Simulation summary

When the amorphous Ta0.8Nd0.2O2.3/4H-SiC interface is calculated with r2SCAN with hybrid band edges (remark: a learned potential made the glass; this method failed a lab check: barrier for electrons; 4f levels left out), the conduction band offset (Ta0.8Nd0.2O2.3 relative to 4H-SiC) is 0.313 eV.